wurtzite GaN (No. 186), indium-vacancy pair (In<sub>Ga</sub>–Va<sub>Ga</sub>), charge -2, spin 1/2, about Cs symmetry, nucleus: Ga with 4 N at 1.94 to 1.95 Å, 4.4 Å from the atom with the most spin, mean of 2 alike | PBEsol on HSE06 geometries (remark: rough, as it's sensitive to the k-mesh; the isotropic part lacks core polarization) | Fermi contact term for ⁶⁹Ga -7.29 MHz | axial hyperfine coupling constant b of ⁶⁹Ga (with A∥ = a + 2b) 0.92 MHz
gaseous TaCl4(NHtBu), name: (tert-butylamido)tetrachlorotantalum | binary-encounter-Bethe (BEB) theory on G0W0 levels//ωB97X-D3(BJ) (remark: not checked against measurements) | electron-impact TICS at 100 eV 30.8 Å² | electron-impact TICS at 200 eV 24.0 Å² | electron-impact TICS at 500 eV 13.9 Å² | electron-impact TICS at 1000 eV 8.37 Å²